NiTaB2 in Pnma, #62 | r2SCAN+rVV10 | enthalpy of formation -0.69 eV atom⁻¹
SnLaH in Cmcm, #63 | derived from r2SCAN, and from the RPA on the lowest face (on RPBE's orbitals, with r2SCAN's relaxation) | RPA-based ideal brittle fracture toughness K_G 0.438 MPa √m